Simulation summary

the third transition state in the aqueous cleavage of the Si-H bond of Si(OSiH3)3-H (a cluster model of silicon's native oxide) by NH2O⁻, 3 further explicit waters, etchant at 1 mol/L, associative path; at this point: Si-H breaks and H transfer; ωB97M-V/SMD//B3LYP-D4; WBI(Si–H_leaving): 0.34; intrinsic atomic orbital (IAO) charge on the Si center: 1.68 e; IAO-derived partial atomic charge on the H being displaced: -0.27 e
second transition state in the aqueous oxidation of the Si-H bond of Si(OH)-H on an edge of a ten-atom cage cut from silicon and capped with H, as on a (100) face (a cluster model of silicon) by H2O2, 3 further explicit waters, etchant at 1 mol/L, multistep oxidation; at this point: H-O forms, Si-H breaks, O-O breaks and H transfer; ωB97M-V/SMD//B3LYP-D4; WBI(Si–H_leaving): 0.58; intrinsic atomic orbital (IAO) charge on the Si center: 0.90 e; IAO-derived partial atomic charge on the H being displaced: -0.19 e
first transition state in the aqueous cleavage of the Si-H bond of SiH(GeH3)F-H (a cluster model of SiGe) by HF, 3 further explicit waters, etchant at 1 mol/L, associative path; at this point: Si-F forms; ωB97M-V/SMD//B3LYP-D4; WBI(Si–H_leaving): 0.92; intrinsic atomic orbital (IAO) charge on the Si center: 0.95 e; IAO-derived partial atomic charge on the H being displaced: -0.17 e; Si-F WBO (bond being formed): 0.15
second transition state in the aqueous oxidation of the Si-H bond of Si(GeH3)2(OH)-H (a cluster model of SiGe) by peracetic acid, 3 further explicit waters, etchant at 1 mol/L, multistep oxidation; at this point: 2 H transfers; ωB97M-V/SMD//B3LYP-D4; WBI(Si–H_leaving): 0.87; intrinsic atomic orbital (IAO) charge on the Si center: 0.79 e; IAO-derived partial atomic charge on the H being displaced: -0.17 e
first transition state in the aqueous cleavage of the Si-H bond of Si(SiH3)(OH)2-H (a cluster model of silicon) by HF2⁻, 3 further explicit waters, etchant at 1 mol/L, associative path; at this point: Si-F forms; ωB97M-V/SMD//B3LYP-D4; WBI(Si–H_leaving): 0.87; intrinsic atomic orbital (IAO) charge on the Si center: 1.22 e; IAO-derived partial atomic charge on the H being displaced: -0.20 e; Si-F WBO (bond being formed): 0.11
the second transition state in the aqueous cleavage of the Si-H bond of SiH(SiH3)2-H (a cluster model of silicon) by water (helped by ethylenediamine), 3 further explicit waters, etchant at 1 mol/L, associative path; at this point: Si-H breaks and H transfer; ωB97M-V/SMD//B3LYP-D4; WBI(Si–H_leaving): 0.23; intrinsic atomic orbital (IAO) charge on the Si center: 0.59 e; IAO-derived partial atomic charge on the H being displaced: -0.28 e
second transition state in the aqueous cleavage of the Si-H bond of Si(SiH3)(PH2)(OH)-H (a cluster model of silicon with phosphorus) by OH⁻, 3 further explicit waters, etchant at 1 mol/L, associative path; at this point: Si-H breaks; ωB97M-V/SMD//B3LYP-D4; WBI(Si–H_leaving): 0.21; intrinsic atomic orbital (IAO) charge on the Si center: 1.15 e; IAO-derived partial atomic charge on the H being displaced: -0.43 e
second transition state in the aqueous oxidation of the Si-H bond of Si(GeH3)F2-H (a cluster model of SiGe) by HO2⁻, 3 further explicit waters, etchant at 1 mol/L, multistep oxidation; at this point: H-O forms, Si-H breaks, O-O breaks and H transfer; ωB97M-V/SMD//B3LYP-D4 (remark: probably too high, as this functional overestimates saddles with a long O-O bond); WBI(Si–H_leaving): 0.49; intrinsic atomic orbital (IAO) charge on the Si center: 1.47 e; IAO-derived partial atomic charge on the H being displaced: -0.15 e
intermediate in the aqueous cleavage of the Si-H bond of SiH(SiH3)2-H (a cluster model of silicon) by OH⁻, no further explicit waters, etchant at 1 mol/L, associative path; at this point: adduct; ωB97M-V/SMD//B3LYP-D4; WBI(Si–H_leaving): 0.90; intrinsic atomic orbital (IAO) charge on the Si center: 0.67 e; IAO-derived partial atomic charge on the H being displaced: -0.18 e; Wiberg bond index (WBI) for the new Si-O bond: 0.52
first transition state in the aqueous oxidation of the Si-H bond of Si(OH)F2-H by peracetic acid, 3 further explicit waters, etchant at 1 mol/L, multistep oxidation; at this point: Si-O forms and H transfer; ωB97M-V/SMD//B3LYP-D4; WBI(Si–H_leaving): 0.82; intrinsic atomic orbital (IAO) charge on the Si center: 1.75 e; IAO-derived partial atomic charge on the H being displaced: -0.22 e; Si-O WBO (bond being formed): 0.28
the intermediate in the aqueous cleavage of the Si-H bond of Si(OSiH3)2(SiH3)-H (a cluster model of silicon's native oxide) by F⁻, 3 further explicit waters, etchant at 1 mol/L, associative path; at this point: adduct; ωB97M-V/SMD//B3LYP-D4; WBI(Si–H_leaving): 0.85; intrinsic atomic orbital (IAO) charge on the Si center: 1.25 e; IAO-derived partial atomic charge on the H being displaced: -0.21 e; Wiberg bond index (WBI) for the new Si-F bond: 0.39
transition state in the aqueous cleavage of the Si-H bond of Si(SiH3)3-H (a cluster model of silicon) by HF with H3O⁺, 3 further explicit waters, etchant at 1 mol/L, its parts already together, direct path with no adduct; at this point: Si-F forms, Si-H breaks and 3 H transfers; ωB97M-V/SMD//B3LYP-D4; WBI(Si–H_leaving): 0.42; intrinsic atomic orbital (IAO) charge on the Si center: 0.33 e; IAO-derived partial atomic charge on the H being displaced: -0.26 e; Si-F WBO (bond being formed): 0.34